Formula  Theory  Remark  Result
Ni_i (intralayer) in free-standing monolayer 2H-WS2  HSE06 hybrid DFT  the same atoms are lower as another defect; a hybrid suits the metal reservoir poorly; not checked against measurements  E_form (neutral, fcc Ni reference) 7.55 eV
Ni substituting for Mo in free-standing monolayer 2H-MoSe2  r2SCAN+rVV10  a lower bound, as the guest's own compounds aren't counted; not checked against measurements  neutral defect formation energy (Mo-rich, Ni from fcc Ni) 3.77 eV; neutral defect formation energy (Se-rich, Ni from fcc Ni) 1.73 eV
Hf substituting for Se in free-standing monolayer 2H-WSe2  rev-vdW-DF2  not checked against measurements  formation energy when neutral (from hcp Hf and solid Se) 2.89 eV
Zn on Ga's site in free-standing monolayer GaTe  r2SCAN+rVV10  a lower bound, as the guest's own compounds aren't counted; not checked against measurements  neutral defect formation energy under Ga-rich conditions, with μ_Zn referenced to hcp Zn 0.77 eV; neutral defect formation energy under Te-rich conditions, with μ_Zn referenced to hcp Zn 0.06 eV
Y adatom on free-standing monolayer h-BN  rev-vdW-DF2  not checked against measurements  ΔHf for q = 0 with hcp Y as the reservoir 3.68 eV
Ni_Hf in free-standing monolayer 1T-HfS2  r2SCAN+rVV10  a lower bound, as the guest's own compounds aren't counted; not checked against measurements  neutral defect formation energy (Hf-rich, Ni from fcc Ni) 5.67 eV; neutral defect formation energy (S-rich, Ni from fcc Ni) 0.46 eV
NH3-for-S substitution in a suspended 2H-MoS2 monolayer  HSE06 hybrid DFT  the same atoms are lower as another defect; a lower bound, as the guest's own compounds aren't counted; not checked against measurements  formation energy of the defect in its neutral state, Mo-rich, with N from N2 gas and H from H2 gas 0.36 eV; formation energy of the defect in its neutral state, S-rich, with N from N2 gas and H from H2 gas 1.82 eV
Ta substitution at Mo paired with a neighbouring H adatom, free-standing 2D 2H-MoTe2  HSE06 hybrid DFT  the same atoms are lower as another defect; not checked against measurements  formation energy when neutral (from bcc Ta, H2 gas and bcc Mo) 0.23 eV
OH-for-Se substitution in a free-standing octahedral (1T) ZrSe2 monolayer  HSE06 hybrid DFT  depends on the cell's size; a lower bound, as the guest's own compounds aren't counted; not checked against measurements  formation energy of the defect in its neutral state, Zr-rich, with O from O2 gas and H from H2 gas -4.11 eV; formation energy of the defect in its neutral state, Se-rich, with O from O2 gas and H from H2 gas -1.75 eV
H interstitial impurity inside a free-standing octahedral (1T) ZrS2 monolayer  rev-vdW-DF2  depends on the cell's size; the same atoms are lower as another defect; not checked against measurements  neutral defect formation energy referenced to H2 gas 1.50 eV
C_O point defect in suspended monolayer SnO  r2SCAN+rVV10  not checked against measurements  formation energy when neutral (from graphite and O2 gas) 7.01 eV
vacancy of Pd in free-standing monolayer PdSe2 (pentagonal)  rev-vdW-DF2  not checked against measurements  E_form (neutral, fcc Pd reference) 1.88 eV; E^f(q = 0) at the Se-rich limit 1.50 eV; E^f(q = 0) at the Pd-rich limit 1.88 eV